DFT results

compound & symmetry & case & theory & remark & surface energy σ [J m-2] \\
\hline
BaZrO3 & R-3c & (11-20) surface, 8.9 Å film & DFT (r2SCAN) & - & 1.34 \\
TlPbCsBr6 (11-20) surface & P312, #149 & slab thickness = 7.5 Å & r2SCAN+rVV10 & doubtful: it includes the strain energy of another functional's geometry & 0.11 \\
Ni2CuAl4 & R3m & (11-20) surface, 6.9 Å film & DFT (PBEsol) & - & 1.50 \\
Ni8PtCo2 (100) surface & C2/m, #12 & slab thickness = 18.4 Å & DFT (r2SCAN) & - & 2.75 \\
YScAu2Ga2 & P-3m1 & (11-20) surface, 6.6 Å film & optB88-vdW & doubtful: it includes the strain energy of another functional's geometry & 1.52 \\
IrLaSb (10-10) surface & P-62m, #189 & slab thickness = 19.4 Å & MACE-MPA-0 (machine-learned potential) & - & 0.90 \\
LiCl & P63/mmc & (11-20) surface, 10.6 Å film & PET-OMat-S+D3(BJ) (machine-learned potential) & - & 0.53 \\
SnPb3MgS5 (11-20) surface & R3m, #160 & slab thickness = 4.0 Å & BLYP & doubtful: it includes the strain energy of another functional's geometry & 0.06 \\
NiPdCo3 (11-20) surface & R3m, #160 & slab thickness = 7.6 Å & EAM (force field) & - & 1.97 \\
Ca3Ag2Zn & P4/mmm & (110) surface, 10.2 Å film & r2SCAN+SOC & - & 0.67 \\
Mg2Ag3In & P-3m1 & (10-10) surface, 12.2 Å film & vdW-DF-cx & doubtful: it includes the strain energy of another functional's geometry & 1.22 \\
CaP4 (010) surface & P21/c, #14 & slab thickness = 7.7 Å & DFT (r2SCAN) & - & 0.85 \\
SrMnSb2 & P4/nmm & (100) surface, 4.4 Å film & BLYP & not the ground state; doubtful: it includes the strain energy of another functional's geometry & 0.33 \\
vanadium dioxide (VO2) & I4/m, #87 & (101) facet, slab thickness = 8.1 Å & DFT (PBEsol) & - & 0.82 \\
manganese mononitride (MnN) & I4/m, #87 & (110) facet, slab thickness = 5.3 Å & MACE-MPA-0 (machine-learned potential) & - & 0.51 \\
ScSbTe (100) surface & I4/mmm, #139 & slab thickness = 4.1 Å & hybrid DFT (HSE06) & doubtful: it includes the strain energy of another functional's geometry & 0.26 \\